monoclinic BiSb3Se4Te2 (Pm), +2.4% biaxial strain in the (001) plane by PBE+D3 → total energy per atom referenced to zero strain 7.383 meV atom⁻¹, average of the two in-plane principal stresses (tension taken as positive) 1.624 GPa
rock-salt TiN (Fm-3m), +1.5% uniaxial strain along [001] by MEAM (force field) → total energy per atom referenced to zero strain 3.880 meV atom⁻¹, uniaxial stress (+ tensile, − compressive) 8.525 GPa
monoclinic Pt3Pd5Ge8 (Pm), -0.5% biaxial strain in the (100) plane by MACE-MPA-0 (machine-learned potential) → total energy per atom referenced to zero strain 0.397 meV atom⁻¹, average of the two in-plane principal stresses (tension taken as positive) -0.766 GPa
In6Se5S, ultrathin sheet, +1.2% biaxial strain in its plane by LDA → total energy per atom referenced to zero strain 2.283 meV atom⁻¹, average in-plane stress (tensile positive) 0.866 N/m
trigonal Ga3P2As (P3m1), +1.6% biaxial strain in the (0001) plane by GFN1-xTB (tight binding) → total energy per atom referenced to zero strain 4.869 meV atom⁻¹, average of the two in-plane principal stresses (tension taken as positive) 2.076 GPa
A15 V3As (Pm-3n), +1.5% biaxial strain in the (110) plane by r²SCAN → total energy per atom referenced to zero strain 7.253 meV atom⁻¹, average of the two in-plane principal stresses (tension taken as positive) 5.810 GPa
monoclinic ordered Hf0.5Ti0.5O2 (C2/m), -1.5% uniaxial strain along [010] by PET-OMAD-S (machine-learned potential) → total energy per atom referenced to zero strain 2.120 meV atom⁻¹, uniaxial stress (+ tensile, − compressive) -3.458 GPa
monoclinic ordered W0.5Mo0.5Si2 (P2), +3% biaxial strain in the (001) plane, other dimensions held by PBEsol (remark: doubtful) → total energy per atom referenced to zero strain 34.83 meV atom⁻¹
monoclinic CoPdGe2 (P21), -3% biaxial strain in the (001) plane, other dimensions held by SevenNet-l3i5 (machine-learned potential) → total energy per atom referenced to zero strain 26.34 meV atom⁻¹, average of the two in-plane principal stresses (tension taken as positive) -11.09 GPa
trigonal WSSe (P3m1), -0.75% uniaxial strain along [11-20] by GFN1-xTB (tight binding) → total energy per atom referenced to zero strain 0.619 meV atom⁻¹, uniaxial stress (+ tensile, − compressive) -1.478 GPa
monoclinic InGa2Al3P6 (Pm), +1.5% biaxial strain in the (010) plane by GFN1-xTB (tight binding) → total energy per atom referenced to zero strain 4.054 meV atom⁻¹, average of the two in-plane principal stresses (tension taken as positive) 1.959 GPa
trigonal PbSiP2 (P3m1), -1.6% biaxial strain in the (0001) plane by SevenNet-l3i5+D3(BJ) (machine-learned potential) → total energy per atom referenced to zero strain 2.767 meV atom⁻¹, average of the two in-plane principal stresses (tension taken as positive) -1.112 GPa
orthorhombic ordered Zr0.5Ti0.5O2 (Pmn21), +3% uniaxial strain along [100] by PBE → total energy per atom referenced to zero strain 7.253 meV atom⁻¹, uniaxial stress (+ tensile, − compressive) 4.067 GPa
monoclinic W2SSe2Te (Cm), +2.4% shear strain between [001] and [010] by r²SCAN+D3(BJ) → total energy per atom referenced to zero strain 2.927 meV atom⁻¹, shear stress component 1.840 GPa
trigonal WMoS2Se2 (P3m1), -4.5% biaxial strain in the (0001) plane, other dimensions held by GFN1-xTB (tight binding) → total energy per atom referenced to zero strain 48.94 meV atom⁻¹, average of the two in-plane principal stresses (tension taken as positive) -10.59 GPa
orthorhombic NaLaZr2O6 (Imm2), +3.6% biaxial strain in the (001) plane, other dimensions held by PBEsol → total energy per atom referenced to zero strain 33.35 meV atom⁻¹, average of the two in-plane principal stresses (tension taken as positive) 10.36 GPa
B4 MgO, -1.6% uniaxial strain along [1-100] by rigid-ion Morse (force field) → total energy per atom referenced to zero strain 0.688 meV atom⁻¹, uniaxial stress (+ tensile, − compressive) -1.135 GPa
monoclinic PdNi3Si4 (Pm), +2.4% uniaxial strain along [001], other dimensions held by GFN1-xTB (tight binding) (remark: doubtful: it relaxed to a cell whose proportions differ from the given one's by over 8%) → total energy per atom referenced to zero strain 3.203 meV atom⁻¹, uniaxial stress (+ tensile, − compressive) 2.738 GPa
orthorhombic HfZr2TiO8 (Cmmm), -3% biaxial strain in the (001) plane, other dimensions held by PET-MAD-S 1.6 (machine-learned potential) → total energy per atom referenced to zero strain 33.88 meV atom⁻¹, average of the two in-plane principal stresses (tension taken as positive) -16.06 GPa
tetragonal Rb2FBr (P4/mbm), -1% uniaxial strain along [100] by PBE → total energy per atom referenced to zero strain 0.257 meV atom⁻¹, uniaxial stress (+ tensile, − compressive) -0.245 GPa
orthorhombic Ti2SO (Imm2), -2% uniaxial strain along [100] by PBEsol → total energy per atom referenced to zero strain 4.779 meV atom⁻¹, uniaxial stress (+ tensile, − compressive) -6.237 GPa
NiAuSn8 (C222), +3% biaxial strain in the (001) plane, other dimensions held by PBEsol (remark: doubtful) → total energy per atom referenced to zero strain 18.56 meV atom⁻¹
HfSnO4 (Cmmm), -2.25% biaxial strain in the (001) plane, other dimensions held by PBEsol → total energy per atom referenced to zero strain 19.17 meV atom⁻¹, average of the two in-plane principal stresses (tension taken as positive) -11.21 GPa
Rh2O3(III)-type In2O3, +3% biaxial strain in the (001) plane, other dimensions held by PBE (remark: doubtful) → total energy per atom referenced to zero strain 21.39 meV atom⁻¹